DFT results

formula; case; functional; remark; ⁶⁹Ga principal hyperfine coupling constant (smallest in magnitude) [MHz]; ⁶⁹Ga A-tensor eigenvalue of intermediate magnitude [MHz]; ⁶⁹Ga principal hyperfine coupling constant (largest in magnitude) [MHz]
monoclinic gallium oxide; complex formed by a vacant gallium site and a sulfur atom occupying an oxygen lattice site, charge 0, spin 1/2, on the Ga site with 4 O at a mean 1.84 Å and the O site with 3 Ga at a mean 1.87 Å, about C1 symmetry, nucleus: Ga with 6 O at 1.92 to 2.13 Å, 3.63 Å from the atom with the most spin; DFT-HSE06; "a lower, rearranged state exists; the isotropic part lacks core polarization"; -18.8; -21.1; -21.8